Formula	System	Theory	Average distance between the defect C and its 3 neighbouring Ge atoms in a supercell of 64 lattice sites sampled at a single k-point [angstrom]
Ge (germanium)	C-Sn pair (C<sub>Ge</sub>–Sn<sub>Ge</sub>), at the experimental lattice parameters, charge state 0, C_3v symmetry	RPBE	2.075